Calculated properties

ScBiO4 (space group Cmmm)
functional: hybrid DFT (HSE06)
median energy of optical transitions: 8.651 eV

Rb4HfSe4 (space group I-42m), +2.25% biaxial strain in the (001) plane, other dimensions held
functional: MACE-MPA-0 (machine-learned potential)
strain-induced change in total energy: 4.852 meV atom⁻¹
average in-plane stress (tensile positive): 0.668 GPa